compound; symmetry; system; theory; remark; result
monoclinic HfO2; P21/c; Y on Hf's site next to a vacancy of O, on the O site with 3 Hf neighbours at a mean 2.08 Å, net spin 0 μB at charge -1 and 1 μB at charge -2; HISS; "the pair isn't bound at some charges; such values missed their lab check"; E_opt (vertical), electron photoionization to the conduction band from charge -2 1.11 eV
diamond cubic silicon; -; (As_Si + Sb_Si) complex, net magnetization 1 μB (q = +1), 0 μB (q = 0); DD-r2SCAN; "it has rearranged away from the named sites; the pair isn't bound at some charges; such values missed their lab check"; "E_opt (vertical), electron photoionization to the conduction band from charge 0 0.98 eV; vertical emission energy for recombination of a valence band hole with the defect in charge state 0 0.17 eV"
ordered Hf0.5Zr0.5O2; Pc; (Sc_Hf + H_i) complex, net magnetization 0 μB (q = 0), 1 μB (q = -1); DD-r2SCAN; "one charge is never the lowest (negative U); such values missed their lab check"; E_opt (vertical), electron photoionization to the conduction band from charge -1 1.72 eV